Q: What does PET-OMat-S (machine-learned potential) give for a neutral Sn-on-Ca antisite (Sn_Ca) (site 2 of 2) in Sn12LaCa3 [P4/mmm, no. 123] (32-atom supercell, referenced to the pure elements)?
A: The defect formation energy is 2.16 eV.

Q: What does DFT-LDA give for a neutral Se self-interstitial (Se_i) in PbAuNaSe2 [P-1, no. 2] (30-atom supercell, referenced to the pure elements) (remark: doubtful: it includes the strain energy of another functional's geometry)?
A: The defect formation energy is 0.49 eV.

Task: estimate the DFT (r2SCAN) result for a neutral I vacancy (V_I) (6-fold site) in BiBa4I5 [Immm, no. 71] (30-atom supercell, referenced to the pure elements).
Answer: defect formation energy 3.76 eV

Q: What does DFT (PBEsol) give for a neutral Co vacancy (V_Co) (next to 4 Ag, 4 Co and 4 Cu) in CuAg3Co3Ir [P-4m2, no. 115] (32-atom supercell, referenced to the pure elements)?
A: The defect formation energy is 0.55 eV.

Q: What does optB86b-vdW give for a neutral Sn vacancy (V_Sn) (site 4 of 4) in Sn4S7Te [Pm, no. 6] (24-atom supercell, referenced to the pure elements) (remark: doubtful: it includes the strain energy of another functional's geometry)?
A: The defect formation energy is 3.20 eV.

Q: What does DFT-LDA give for a neutral Ca self-interstitial (Ca_i) in Au5PdCa8 [I-4, no. 82] (28-atom supercell, referenced to the pure elements) (remark: doubtful: it includes the strain energy of another functional's geometry)?
A: The defect formation energy is 0.07 eV.

Q: What does OFR2 give for a neutral Au vacancy (V_Au) in InAu3 [Pm-3m, no. 221] (32-atom cell, Au-rich growth conditions) (remark: doubtful: it includes the strain energy of another functional's geometry)?
A: The defect formation energy is 0.12 eV.

Task: estimate the DFT-LDA result for a neutral Se vacancy (V_Se) (site 1 of 3) in MgNa4Si2Se6 [C2, no. 5] (26-atom supercell, referenced to the pure elements) (remark: doubtful: it includes the strain energy of another functional's geometry).
Answer: defect formation energy 2.74 eV

Task: estimate the hybrid DFT (HSE06) result for a neutral Au vacancy in PtPd6Au2 [C2/m] (36-atom cell, from the pure elements) (remark: doubtful: it includes the strain energy of another functional's geometry).
Answer: defect formation energy 1.43 eV

Task: estimate the DFT (r2SCAN) result for a neutral O vacancy (V_O) (site 6 of 8) in Na2Te3Mo3O16 [C2, no. 5] (24-atom supercell, referenced to the pure elements).
Answer: defect formation energy 3.02 eV

Task: estimate the DFT (PBEsol) result for a neutral N self-interstitial (N_i) in CrMoNb2N4 [C2/m, no. 12] (32-atom supercell, referenced to the pure elements) (remark: doubtful: the cell isn't fully relaxed).
Answer: defect formation energy 2.80 eV

Task: estimate the hybrid DFT (HSE06) result for a neutral Ga vacancy (site 6 of 7) in Ga7N2P3As2 [P1] (28-atom cell, from the pure elements) (remark: doubtful: it includes the strain energy of another functional's geometry).
Answer: defect formation energy 4.82 eV

Q: What does DFT (r2SCAN) give for a neutral Fe vacancy (next to 8 Ni and 4 Pt) in Fe4Pt3Ni9 [Cmmm] (32-atom cell, from the pure elements)?
A: The defect formation energy is 1.47 eV.

Task: estimate the DFT (r2SCAN) result for a neutral Ga-on-Al antisite (Ga_Al) (site 2 of 2) in Al2Ga4P3As3 [Pm, no. 6] (24-atom supercell, referenced to the pure elements).
Answer: defect formation energy 0.42 eV

Q: What does DFT (r2SCAN) give for a neutral Hf-on-Al antisite (Hf_Al) in Al3PdRh2Hf3 [P31m, no. 157] (27-atom supercell, referenced to the pure elements)?
A: The defect formation energy is 1.45 eV.

Q: What does MACE-MPA-0 (machine-learned potential) give for a neutral interstitial C atom (C_i) in GaCu3Pd4 [I4/mmm, no. 139] (32-atom supercell, referenced to the pure elements)?
A: The defect formation energy is 2.67 eV.

Task: estimate the hybrid DFT (HSE06) result for a neutral Si vacancy in HfTa3Si2 [Fmm2] (36-atom cell, from the pure elements) (remark: doubtful: it includes the strain energy of another functional's geometry).
Answer: defect formation energy 3.93 eV

Q: What does PET-OMat-S (machine-learned potential) give for a neutral V vacancy in V2NiAu [P4/mmm] (32-atom cell, from the pure elements)?
A: The defect formation energy is 1.55 eV.

Q: What does DFT (PBEsol) give for a neutral As-on-P antisite in Y4AsP2 [P21/m] (28-atom cell, from the pure elements)?
A: The defect formation energy is 0.36 eV.

Q: What does DFT (r2SCAN) give for a neutral In vacancy (V_In) (site 4 of 5) in AlIn5N2As4 [P3m1, no. 156] (36-atom supercell, referenced to the pure elements)?
A: The defect formation energy is 2.21 eV.

Task: estimate the DFT (r2SCAN) result for a neutral Ir-on-Cr antisite (Ir_Cr) in Ir3Cr [P6_3/mmc, no. 194] (24-atom cell, Ir-rich growth conditions).
Answer: defect formation energy 0.29 eV

Task: estimate the DFT (r2SCAN) result for a neutral Rh self-interstitial (Rh_i) in AuRh2Ba5 [Fmmm, no. 69] (32-atom supercell, referenced to the pure elements).
Answer: defect formation energy 0.34 eV

Q: What does DFT (r2SCAN) give for a neutral Te vacancy (next to 2 Hg and 2 Zn) in Mg2HgZn2Te5 [Imm2] (30-atom cell, from the pure elements)?
A: The defect formation energy is 1.73 eV.

Task: estimate the hybrid DFT (HSE06) result for a neutral Al vacancy (Vac_Al) in AlV4MgC2 [P-6m2, no. 187] (32-atom supercell, referenced to the pure elements) (remark: doubtful: it includes the strain energy of another functional's geometry).
Answer: defect formation energy 3.09 eV